Calculations on the reaction Ir(MeCp)(chd)* + O* → Ir(cyclo[C(CH2)CHCHCHCH])(chd)* + OH* on Ir(100) (chd: 1,3-cyclohexadiene) with harmonic transition-state theory on RPBE//rev-vdW-DF2 (remark: an adsorbate's ring lies on the surface, and has nearly left its metal) yield a log10 of the forward rate constant in s⁻¹ at 200 °C, per site at unit coverages of 2.4, a log10 of the forward rate constant in s⁻¹ at 300 °C, per site at unit coverages of 4.2, a log10 of the forward rate constant in s⁻¹ at 400 °C, per site at unit coverages of 5.5 and a 300 °C reverse rate constant per site at unit coverages, log10(k/s⁻¹) of -4.9.
With r²SCAN with half a core hole, we obtain for an O atom (neighbours Zn at 2.04 Å (which has 5 O), In at 2.07 Å (4 O), In at 2.12 Å (5 O), Zn at 2.14 Å (5 O); 2.73 Å from the defect) at an O vacancy (charge 0; the missing O was bonded to 2 In and 1 Zn; nearest metals In at 1.7 Å, In at 2.2 Å, Zn at 2.4 Å, In at 3.0 Å and In at 3.1 Å) in In-Ga-Zn oxide (amorphous, 2:1:3 metal atomic ratio) (remark: such values missed their lab check; a learned potential made the glass) an O K-edge NEXAFS onset shift referenced to the same atom without the defect of -0.76 eV and a shift in the center of gravity of the O K-edge absorption relative to the same atom without the defect of -0.10 eV.
Calculations on the reaction SiHCl* → SiCl* + H* (decomposition of an adsorbed fragment; the group's H moves to a surface Ge atom that is two bonds from its site) bridging the two atoms of one dimer (Ge and Ge) on otherwise clean Si(001)-2×1, with its top layer of Ge (2.36 nm² cell) with HSE06-D3(BJ)//r²SCAN+rVV10 (remark: not checked against measurements) yield a reaction energy of 0.36 eV.
Calculations on V_O near the SiO2/GaN interface on the polar faces of GaN (1.1 Å into the amorphous SiO2 from interface 2, the N face, (000-1), of GaN against SiO2, total charge 0, reaction: Si-Si + HF → Si-F + H-Si) with HSE06 (remark: one path at one site in one model; more than one step, with one saddle converged; not checked against measurements) yield an energy at the top of the minimum-energy path relative to the unreacted neutral site and isolated HF of 1.73 eV.
Calculations on a Ge vacancy near the GeO2/Ge(001) interface (2.1 Å into the Ge from interface 1, at a site bonded to 4 Ge, Fermi level at the VBM of Ge, against Ge) with HISS (remark: one site in one model; includes a wider rearrangement of the stack; its rebonding leaves an atom further out short of a bond; not converged with the cell's size; not checked against measurements) yield an E_f (q = -4) of 6.01 eV.
Calculations on a shorted capacitor of polar (Pca21) HfO2 (001) between Mo(110) electrodes (8 cation planes thick, bcc Mo strained to fit the film, abrupt single-domain model, polarization counted from cubic fluorite, with 1/2 O removed for each outermost cation at its top interface, polarized away from the top interface) with PBEsol with a finer k-mesh on r²SCAN+rVV10 geometries (remark: not checked against measurements; includes any change in the interface's reconstruction) yield an energy relative to the stoichiometric interface (O2 reference at 0 K, uncorrected) of 4.28 eV per O removed.
Calculations on H_i-O_i in β-Ga2O3 (C2/m) (net spin 0 μB at charge +1 and 1 μB at charge 0) with HSE06 (remark: a lower electronic state was found; one charge is never the lowest (negative U); one vibration describes it poorly; from an extrapolated curve; such barriers missed their lab check, and real ones can be far lower) yield a classical barrier to electron trapping by the defect in charge state +1, from configuration-coordinate curves of 0.87 eV and a Marcus activation energy for electron capture by the defect in charge state +1 of 0.60 eV.
With r²SCAN+rVV10 on rescaled r²SCAN geometries, we obtain for sulfur trapped by the gold vacancy in AuAl2 (Fm-3m) (remark: not checked against measurements; the lowest interstitial has a host atom off its site, which may take a high barrier to reach; in the undisturbed crystal it would dissolve less, bind to vacancies more strongly and perhaps move faster) a log10 of the vacancy concentration per host atom required to trap 50% of the S at 100 °C of -46.7, a log10 of the vacancy concentration per host atom required to trap 50% of the S at 400 °C of -26.2 and a log10 of the vacancy concentration per host atom required to trap 50% of the S at 800 °C of -16.7.
Calculations on the Ag_i defect in orthorhombic Sb2Se3 with r²SCAN+rVV10 yield a distance between Ag and its nearest neighbor Se in the +3 charge state of 2.52 Å, a distance between Ag and its nearest neighbor Se in the +1 charge state of 2.51 Å and a distance between Ag and its nearest neighbor Se in the -1 charge state of 2.62 Å.
With r²SCAN, we obtain for Cu3Sn (Pmmn) (D0a structure, axes b < c < a, in shear on (010) along [001], other stresses relaxed) a strain energy at 13.1% shear strain of 35.1 meV atom⁻¹ and a strain energy at 14% shear strain of 38.7 meV atom⁻¹.
With B2GP-PLYP-D3(BJ)//ωB97X-D3(BJ), we obtain for the gas-phase dissociation LaCl2(OSiMe3) → LaCl2 + OSiMe3 (remark: not checked against measurements) a bond strength (BDE, 0 K) of 5.78 eV.
Calculations on an ordered monolayer of the alcohol C8H18O (R-OH → RO* + ½ H2, R = octyl) on bare Rh(111) (4.02 molecules per nm², 1 per cell) with BEEF-vdW on rev-vdW-DF2 geometries (remark: this kind of calculation missed its lab check; such changes were mostly too negative) yield a change in work function after coating (Δφ) of -1.87 eV.
Calculations on a surface Mo atom (bonded to 10 Mo, and to F of the adsorbate; 0.1 Å above the adsorbate-free surface's top heavy atom; one of 4 alike) beside intact adsorbed TaF5 on pristine molybdenum (110) substrate (coverage 0.89 per nm²) with PBEsol ΔSCF on r²SCAN+rVV10 geometries (remark: its lab check passed, but had no case like this; partly dissociated, with a bond stretched by over 18%) yield a Mo 3d5/2 BE (vs. E_F, one-point calibration to experiment) of 227.83 eV and a Mo 3d5/2 BE shift from the substrate signal of -0.07 eV.
With HSE06, we obtain for S_Ge-O_i in Ge-I (in its lowest form at each charge) (remark: a charge isn't stable at this strain) a (+2/+1) transition level above the valence band maximum under +2% biaxial (001) in-plane strain, for the lowest-energy orientation of -0.001 eV.
With HSE06 on r²SCAN geometries, we obtain for an O atom (bonded to 1 In and 3 Ga; 3.82 Å from the defect) at an O vacancy (charge +2; the missing O was bonded to 1 In and 2 Ga; nearest metals Ga at 2.2 Å, In at 2.2 Å, Ga at 2.8 Å, Zn at 3.0 Å and In at 3.1 Å) in In-Ga-Zn oxide (amorphous, 2:3:1 metal atomic ratio) (remark: such values missed their lab check; a learned potential made the glass) a ¹⁷O NMR quadrupolar coupling parameter C_Q of -2.50 MHz.
Calculations on an ordered monolayer of the phosphonic acid C18H39O3P (R-PO(OH)2 → RPO3H* + ½ H2, R = octadecyl) on bare WC(0001), ending in W (3.9 molecules per nm², 2 per cell) with optB88-vdW on rev-vdW-DF2 geometries (remark: not checked against measurements) yield a reaction energy per molecule relative to the uncoated surface and gas-phase molecules (negative = favorable) of -4.83 eV.
Calculations on an O atom (bonded to 2 In and 2 Zn at 2.01 to 2.23 Å) in amorphous In-Zn mixed oxide with a molar In-to-Zn ratio of 1:2 (defect-free, quenched sample 4) with HSE06 on r²SCAN geometries (remark: such values missed their lab check; a learned potential made the glass) yield a ¹⁷O NMR quadrupolar coupling parameter C_Q of -2.50 MHz.
Calculations on the reaction P=O + H2 → P(H)-OH of one molecule with one P=O bond in Si32P4O74 model of phosphosilicate glass with one phosphorus atom per eight silicon atoms (at one 1.45 Å bond picked as typical, with the attacked P bonded to O at 1.45, O at 1.55, O at 1.58 and O at 1.58 Å, and the double bond's O to 1 P) with transition-state theory on r²SCAN+rVV10 (remark: not checked against measurements; the glass is a bond-switching model; no tunnelling or back reaction) yield a log10(A/s⁻¹) at 25 °C (ZPE term included in A) of 10.9, a log10 rate coefficient (s⁻¹, molecule already at the bond, 400 °C) of -6.6, a base-10 logarithm of the per-bond reaction rate in s⁻¹ under equilibrium with the gas phase (p = 1 bar, T = 400 °C) of -10.2, a log10(A/s⁻¹) at 400 °C (ZPE term included in A) of 10.7, a log10 rate coefficient (s⁻¹, molecule already at the bond, 900 °C) of 0.6 and a base-10 logarithm of the per-bond reaction rate in s⁻¹ under equilibrium with the gas phase (p = 1 bar, T = 900 °C) of -3.1.
With transition-state theory on r²SCAN+rVV10, we obtain for a single Au adatom at a square-microfacet (A-type) step on the Zn(0001) surface (remark: this method missed its lab check on barriers) an adatom jump rate per path on the terrace at 25 °C of 2.5e+10 s⁻¹ and an adatom jump rate per path on the terrace at 100 °C of 5.5e+10 s⁻¹.
With PBEsol on rescaled r²SCAN geometries, we obtain for cleavage on the (11-20) plane of Ti (P63/mmc) (cut between atomic planes 1.47 Å apart) (remark: not checked against measurements; a lower magnetic state may have been missed; may be of another magnetic state; in r2SCAN the structure is unstable, or nearly so, even before it's strained) an ideal work of separation to form two surfaces relaxed with (1×1) periodicity of 4.18 J/m² and a sum of the unrelaxed surface energies of the two cleavage faces (γ_1 + γ_2) of 4.52 J/m².
Calculations on a 6-layer stack of WS2 in AbA BcB AbA CaC AbA BcB stacking (sites lettered from the bottom, anions in capitals) with optB86b-vdW (remark: not checked against measurements) yield a calculated energy band gap of 1.08 eV.
With r²SCAN+rVV10, we obtain for Hf(NEtMe)4 adsorbed on bare GaN(10-10) (coverage 0.55 per nm², intact) (remark: not checked against measurements; partly dissociated, with a bond stretched by over 18%) an E_ad (negative values indicate attraction to the surface) of -4.58 eV.
Calculations on an H atom (of a hydroxyl; nearest O at 1.005 and 1.66 Å; its O has Zn at 2.04 Å (which has 4 O), Zn at 2.05 Å (4 O), In at 2.21 Å (6 O)) at interstitial H (charge +1; as a hydroxyl; nearest metals Zn at 2.3 Å, Zn at 2.4 Å, In at 2.7 Å, Zn at 2.9 Å and Zn at 3.2 Å) in amorphous In-Zn mixed oxide with a molar In-to-Zn ratio of 1:3 with HSE06 on r²SCAN geometries (remark: such values missed their lab check, which had only other elements; a learned potential made the glass; includes a lasting rearrangement of the glass) yield a NQCC C_Q for ²H of 0.186 MHz and an electric field gradient asymmetry parameter of 0.03.
With r²SCAN, we obtain for Cd_In-V_P in zinc-blende InP (in its lowest form at each charge) a lowest principal value of the force dipole tensor at defect charge q = 0 (positive when it dilates the crystal) of -9.1 eV, an intermediate eigenvalue of the elastic dipole tensor in charge state 0 (positive for lattice expansion) of -3.2 eV and a maximum eigenvalue of the elastic dipole tensor P_ij for q = 0 (positive = expansive) of -2.4 eV.